harmonic transition-state theory on rev-vdW-DF2 run on the reaction Ru(PhEt)(chd)* → Ru(cyclo[C(CH2CH2)CHCHCHCHCH])(chd)* + H* on Ru(10-15), PhEt: ethylbenzene, chd: 1,3-cyclohexadiene (remark: this method missed its lab check on barriers) finished: log10 of the reaction probability per collision from the gas (300 °C) = 0.0
harmonic transition-state theory on RPBE//rev-vdW-DF2 run on reaction Mo((CH3)3CN)2(N(CH3)2)2* → Mo(CH3C(CH2)(CH3)N)((CH3)3CN)(N(CH3)2)2* + H* on Mo(110) precovered with 11.4 Si per nm², 1.75 nm² cell (remark: may be too fast, as any rise to the separated fragments isn't counted) finished: log10 of the reaction probability per collision from the gas (300 °C) = -34.0